compound; symmetry; case; theory; remark; result
SrAg2GeS2Se2; No. 1; under biaxial strain of -2% in the (010) plane; MACE-MPA-0 (machine-learned potential); -; "energy relative to the unstrained structure 3.289 meV atom⁻¹; average of the two in-plane principal stresses (tension taken as positive) -1.056 GPa"
C4H5NO4Se; No. 2; +0.8% [010] uniaxial strain; rVV10; doubtful: a label or description may not fit the structure that was computed; "energy relative to the unstrained structure 0.018 meV atom⁻¹; uniaxial stress σ (positive in tension) 0.056 GPa"
TiAl2; No. 59; under biaxial strain of +1.5% in the (001) plane; PET-OMAD-S (machine-learned potential); -; "energy relative to the unstrained structure 3.951 meV atom⁻¹; average of the two in-plane principal stresses (tension taken as positive) 2.445 GPa"
SiGeS4; No. 82; under biaxial strain of -2% in the (100) plane; SevenNet-l3i5 (machine-learned potential); -; "energy relative to the unstrained structure 3.422 meV atom⁻¹; average of the two in-plane principal stresses (tension taken as positive) -1.153 GPa"
ZnRhTe; F-43m; +2.4% biaxial strain in the (110) plane, other dimensions held; PET-OMAD-S (machine-learned potential); -; "energy relative to the unstrained structure 15.80 meV atom⁻¹; average of the two in-plane principal stresses (tension taken as positive) 5.080 GPa"
Sr3SiO; Pnma; +2.4% biaxial strain in the (001) plane; MACE-MPA-0 (machine-learned potential); -; "energy relative to the unstrained structure 7.982 meV atom⁻¹; average of the two in-plane principal stresses (tension taken as positive) 1.959 GPa"
21H-SiC; P3m1; +2% biaxial strain in the (0001) plane, other dimensions held; Vashishta (force field); -; "energy relative to the unstrained structure 12.96 meV atom⁻¹; average of the two in-plane principal stresses (tension taken as positive) 9.429 GPa"
Al4PAsSb2; No. 8; +1.5% [001] uniaxial strain; DFT (PBEsol); -; "energy relative to the unstrained structure 1.573 meV atom⁻¹; uniaxial stress σ (positive in tension) 1.366 GPa"
FePt5; No. 12; ε_biax = +2% in the (100) plane, all other strains zero; MEAM (force field); -; "energy relative to the unstrained structure 19.44 meV atom⁻¹; average of the two in-plane principal stresses (tension taken as positive) 10.11 GPa"
InGa3Al2N6; No. 21; ε_biax = -3% in the (001) plane, all other strains zero; DFT-LDA; -; "energy relative to the unstrained structure 28.82 meV atom⁻¹; average of the two in-plane principal stresses (tension taken as positive) -14.30 GPa"
Ru4CoAu4; No. 139; ε_biax = -3.6% in the (100) plane, all other strains zero; HISS; doubtful; "energy relative to the unstrained structure 50.05 meV atom⁻¹; average of the two in-plane principal stresses (tension taken as positive) -15.36 GPa"
Mn5CoNi; No. 160; under biaxial strain of +2% in the (0001) plane; PET-OMAD-S (machine-learned potential); -; "energy relative to the unstrained structure 13.66 meV atom⁻¹; average of the two in-plane principal stresses (tension taken as positive) 10.23 GPa"
Cd5SSeTe3; Cm; +4.5% biaxial strain in the (001) plane; Stillinger-Weber (force field); -; "energy relative to the unstrained structure 28.07 meV atom⁻¹; average of the two in-plane principal stresses (tension taken as positive) 3.133 GPa"
y-yttrium disilicate; -; under biaxial strain of +2% in the (001) plane; DFT (PBEsol); -; "energy relative to the unstrained structure 6.514 meV atom⁻¹; average of the two in-plane principal stresses (tension taken as positive) 4.228 GPa"
Sn3SeTe2; No. 164; +1% [0001] uniaxial strain; vdW-DF3-opt2; -; "energy relative to the unstrained structure 0.403 meV atom⁻¹; uniaxial stress σ (positive in tension) 0.445 GPa"
FeCo3Au3; No. 8; uniaxially strained by +3% along [100], zero transverse strain; EAM (force field); -; "energy relative to the unstrained structure 6.771 meV atom⁻¹; uniaxial stress σ (positive in tension) 5.214 GPa"
CuAu-ordered Ga2PAs; P-4m2; +1% biaxial strain in the (001) plane; GFN1-xTB (tight binding); -; "energy relative to the unstrained structure 1.344 meV atom⁻¹; average of the two in-plane principal stresses (tension taken as positive) 0.920 GPa"
TaTi; P4/nmm; -3% biaxial strain in the (100) plane; EAM (force field); -; "energy relative to the unstrained structure 11.97 meV atom⁻¹; average of the two in-plane principal stresses (tension taken as positive) -3.431 GPa"
SrPbHf2O6; No. 44; under biaxial strain of -0.75% in the (100) plane; MACE-MPA-0 (machine-learned potential); -; "energy relative to the unstrained structure 1.608 meV atom⁻¹; average of the two in-plane principal stresses (tension taken as positive) -2.463 GPa"
CdHgSSe; No. 156; under biaxial strain of -2.4% in the (0001) plane; AM05; -; "energy relative to the unstrained structure 9.067 meV atom⁻¹; average of the two in-plane principal stresses (tension taken as positive) -2.154 GPa"
Co2NiAg3; No. 156; under biaxial strain of +1% in the (0001) plane; EAM (force field); -; "energy relative to the unstrained structure 2.062 meV atom⁻¹; average of the two in-plane principal stresses (tension taken as positive) 2.256 GPa"
In2Ga2SeTe3; R3m; -1.2% biaxial strain in the (0001) plane; SevenNet-l3i5 (machine-learned potential); -; "energy relative to the unstrained structure 1.573 meV atom⁻¹; average of the two in-plane principal stresses (tension taken as positive) -0.767 GPa"
Fe6InSb; No. 123; under biaxial strain of +2.4% in the (001) plane; HSE12; doubtful; "energy relative to the unstrained structure 4.750 meV atom⁻¹; average of the two in-plane principal stresses (tension taken as positive) 1.527 GPa"
Cd2Zn5Te7; No. 160; under biaxial strain of +0.5% in the (0001) plane; r2SCAN meta-GGA; -; "energy relative to the unstrained structure 0.345 meV atom⁻¹; average of the two in-plane principal stresses (tension taken as positive) 0.445 GPa"
TaTiCo6; No. 25; under biaxial strain of +2% in the (001) plane; EAM (force field); -; "energy relative to the unstrained structure 7.548 meV atom⁻¹; average of the two in-plane principal stresses (tension taken as positive) 4.721 GPa"
Cu2ZnSnS4; I-4; -2.4% uniaxial strain along [110]; DFT (PBEsol); -; "energy relative to the unstrained structure 3.168 meV atom⁻¹; uniaxial stress σ (positive in tension) -2.085 GPa"
MgGa; C2/m; +0.8% uniaxial strain along [001]; DFT (PBEsol); doubtful; energy relative to the unstrained structure 0.192 meV atom⁻¹
β-silver aluminate; -; under biaxial strain of +0.5% in the (001) plane; PET-MAD-S 1.6+D3(BJ) (machine-learned potential); -; "energy relative to the unstrained structure 0.251 meV atom⁻¹; average of the two in-plane principal stresses (tension taken as positive) 0.597 GPa"
Cu2GaFeO4; No. 187; sheared by +1.5% between the [1-100] and [0001] axes; SevenNet-0 (machine-learned potential); -; "energy relative to the unstrained structure 0.150 meV atom⁻¹; τ 0.282 GPa"
Mg3NbAu4; P4/mmm; +2% biaxial strain in the (001) plane; HSE06 hybrid DFT; -; "energy relative to the unstrained structure 4.712 meV atom⁻¹; average of the two in-plane principal stresses (tension taken as positive) 2.060 GPa"
InGa3BP5; No. 160; under biaxial strain of -0.75% in the (11-20) plane; DFT (PBEsol); -; "energy relative to the unstrained structure 1.314 meV atom⁻¹; average of the two in-plane principal stresses (tension taken as positive) -1.413 GPa"
Cs3K2AgSb2; R-3m; -3.6% biaxial strain in the (10-10) plane; r2SCAN meta-GGA; -; "energy relative to the unstrained structure 13.54 meV atom⁻¹; average of the two in-plane principal stresses (tension taken as positive) -1.475 GPa"